First-principles data

CuBiSCl2 in No. 63, neutral V_S, 30-site supercell, all Δμ = 0 relative to the elemental phases by MACE-MPA-0+D3(BJ) (machine-learned potential) → defect formation energy 2.93 eV
WRuO4, (100)-oriented slab, film thickness ca. 10 Å, Miller indices {110} in the underlying tetragonal lattice, S substitution at the outermost O positions by r²SCAN+rVV10 → calculated band gap 0.00 eV